ordered Sr₀.₅Ca₀.₅PdO₃ (Amm2), -0.8% uniaxial strain along [010] by MACE-MPA-0 (machine-learned potential) => E_strained − E_unstrained 0.512 meV per atom, uniaxial stress σ (positive in tension) -1.679 GPa
ScAu₂Ga₇ (I4/mmm) by DFT-r2SCAN => crystal density 8.471 g cm⁻³, mean NN distance 2.669 Å, lattice constant a 4.323 Å, c-axis length 19.44 Å, ⟨d⟩ from the Au site to its 8 NNs 2.624 Å